compound, symmetry, case, theory, remark, result
Cd24Be5GeSe30, C2, -, HSEsol, -, formation energy from the elements -0.71 eV/atom
Mg24Zn7TiTe32, P-43m, -, r2SCAN+rVV10, -, shear modulus 15 GPa; E 39 GPa
CaNd3Pt8, R3m, -, r2SCAN, -, meta-GGA (r2SCAN) adsorption energy for *H -1.07 eV
Ba3CdNb2O9, P-3m1, (10-12) surface plane, r2SCAN, -, surface energy σ 1.01 J/m²
Ge3AsTe6, P21/m, -, r2SCAN+rVV10, -, formation energy from the elements 0.04 eV/atom
Be16SnSi15As32, I-4, -, r2SCANh, -, volume per atom 19.0 Å³/atom
TbZrSb, I4/mmm, -, PBEsol, -, volume per atom 24.4 Å³/atom
Ba4Ga6O13, Iba2, -, a search for surface states (r2SCAN), the crystal distorts in a learned potential, theoretical energy depth to which empty surface states extend into the bandgap 0.17 eV; theoretical extent of occupied surface states into the band gap 0.00 eV; theoretical total extent of surface states into the band gap 0.17 eV